Compound	Case	Method	Remark	0 K thermochemical threshold energy [eV]
dissociative attachment process e + RuH2(CO)3 → H⁻ + RuH(CO)3 in the gas phase	-	r2SCAN-D4//ωB97X-D3(BJ)	not checked against measurements	2.23
the gas-phase dissociative electron attachment e⁻ + O2CH → CO2⁻ + H	parent molecule: the neutral radical of the formato ligand	B2GP-PLYP-D3(BJ)//ωB97X-D3(BJ)	not checked against measurements	-0.20
gas-phase ion-pair dissociation e⁻ + ClOF → ClO⁺ + F⁻ + e⁻	-	r2SCAN-D4//ωB97X-D3(BJ)	not checked against measurements	9.07
dissociative electron attachment to gas-phase MoClBr yielding MoCl⁻ + Br	-	r2SCAN-D4//ωB97X-D3(BJ)	not checked against measurements; a ground state's spin is unsure	2.21
gas-phase dissociative electron attachment e⁻ + CuCp(CO) → CuCp⁻ + CO	-	ωB97M-V//ωB97X-D3(BJ)	not checked against measurements; a structure keeps a stray imaginary mode	1.04
gas-phase ion-pair formation e⁻ + Hf(NEt2)2 → Hf(NEt2)⁺ + NEt2⁻ + e⁻	-	r2SCAN-D4//ωB97X-D3(BJ)	not checked against measurements	8.58
the gas-phase ion-pair formation e⁻ + RuF2(NH2) → RuF(NH2)⁺ + F⁻ + e⁻	-	CCSD(T)//ωB97X-D3(BJ)	not checked against measurements; a ground state's spin is unsure	9.23
dissociative attachment process e + CHFBr2 → Br⁻ + CHFBr in the gas phase	-	ωB97M-V//ωB97X-D3(BJ)	not checked against measurements	-0.51
gas-phase ion-pair formation e⁻ + AlF3(PMe3) → AlF3⁻ + PMe3⁺ + e⁻	-	ωB97M-V//ωB97X-D3(BJ)	not checked against measurements	8.44
the gas-phase ion-pair formation e⁻ + ZnMe2(PMe3) → ZnMe(PMe3)⁺ + CH3⁻ + e⁻	-	ωB97M-V//ωB97X-D3(BJ)	not checked against measurements	7.49
the gas-phase dissociative ionization e⁻ + MoO2Me → MoO2 + CH3⁺ + 2 e⁻	-	CCSD(T)//ωB97X-D3(BJ)	not checked against measurements; some of this molecule's thresholds have a large triples correction	12.83
dissociative electron attachment to gas-phase LaOBr yielding LaBr⁻ + O	-	B2GP-PLYP-D3(BJ)//ωB97X-D3(BJ)	not checked against measurements; spin-contaminated	6.69
dissociative attachment process e + AsO(OH) → O⁻ + As(OH) in the gas phase	-	PBE0-D3(BJ)//ωB97X-D3(BJ)	not checked against measurements	4.03
gas-phase dissociative electron attachment e⁻ + 1,3-C4H6 → C2H3⁻ + C2H3	parent molecule: 1,3-butadiene	B2GP-PLYP-D3(BJ)//ωB97X-D3(BJ)	not checked against measurements	4.33
gas-phase dissociative electron attachment e⁻ + Hf(NMe2)3(OEt) → Hf(NMe2)3⁻ + OEt	-	PBE0-D3(BJ)//ωB97X-D3(BJ)	not checked against measurements; a structure keeps a stray imaginary mode	4.94
the gas-phase dissociative ionization e⁻ + SiMe3(NH2) → SiMe3⁺ + NH2 + 2 e⁻	-	ωB97M-V//ωB97X-D3(BJ)	not checked against measurements	10.77
gas-phase dissociative ionization e⁻ + WCl5(NHMe2) → WCl4(NHMe2) + Cl⁺ + 2 e⁻	-	B2GP-PLYP-D3(BJ)//ωB97X-D3(BJ)	not checked against measurements	15.73
gas-phase dissociative electron attachment e⁻ + CoMe(CO) → Co(CO)⁻ + CH3	-	ωB97M-V//ωB97X-D3(BJ)	not checked against measurements; spin-contaminated	2.19
dissociative ionization of gaseous MgBr by electron impact to give Mg + Br⁺ + 2 e⁻	-	B2GP-PLYP-D3(BJ)//ωB97X-D3(BJ)	not checked against measurements	14.34
gas-phase dissociative electron attachment e⁻ + ReO2Me → ReO2 + CH3⁻	-	CCSD(T)//ωB97X-D3(BJ)	not checked against measurements; some of this molecule's thresholds have a large triples correction	3.33
gas-phase ion-pair formation e⁻ + VCl3(NMe2) → VCl2(NMe2)⁺ + Cl⁻ + e⁻	-	PBE0-D3(BJ)//ωB97X-D3(BJ)	not checked against measurements	7.82
the gas-phase dissociative electron attachment e⁻ + Zr(OtBu)3 → Zr(OtBu)2⁻ + OtBu	-	r2SCAN-D4//ωB97X-D3(BJ)	not checked against measurements	4.64
dissociative electron attachment to gas-phase SiF2BrI yielding SiF2Br⁻ + I	-	CCSD(T)//ωB97X-D3(BJ)	not checked against measurements	0.46
dissociative electron attachment to gas-phase NiCl2(PH3) producing NiCl2⁻ and PH3	-	CCSD(T)//ωB97X-D3(BJ)	not checked against measurements	-2.25
the gas-phase dissociative electron attachment e⁻ + NtBu → tBu⁻ + N	parent molecule: tert-butylnitrene	r2SCAN-D4//ωB97X-D3(BJ)	not checked against measurements	3.18
gas-phase DI channel e⁻ + SbH2F → 2e⁻ + SbH2⁺ + F	-	ωB97M-V//ωB97X-D3(BJ)	not checked against measurements	12.93
gas-phase EI fragmentation pathway C2H3 + e⁻ → [CH2]⁺ + CH + 2e⁻	parent molecule: vinyl radical	ωB97M-V//ωB97X-D3(BJ)	not checked against measurements	17.33
gas-phase dissociative ionization e⁻ + NMe2 → NMe + CH3⁺ + 2 e⁻	parent molecule: dimethylaminyl radical	r2SCAN-D4//ωB97X-D3(BJ)	not checked against measurements	13.02
the gas-phase ion-pair formation e⁻ + Rh(SiH3) → Rh⁺ + SiH3⁻ + e⁻	-	PBE0-D3(BJ)//ωB97X-D3(BJ)	not checked against measurements; an atom's spin-orbit lowering may be too small	9.00
gas-phase DI channel e⁻ + GeCl2(NH3) → 2e⁻ + GeCl(NH3)⁺ + Cl	-	ωB97M-V//ωB97X-D3(BJ)	not checked against measurements	10.41
the gas-phase ion-pair formation e⁻ + WCpH2 → WH2⁺ (rearranged) + Cp⁻ + e⁻	-	PBE0-D3(BJ)//ωB97X-D3(BJ)	not checked against measurements; a ground state's spin is unsure	10.77
gas-phase dissociative electron attachment e⁻ + Ru(allyl)2(CO) → Ru(allyl)2⁻ + CO	-	ωB97M-V//ωB97X-D3(BJ)	not checked against measurements; far from the other functionals	0.57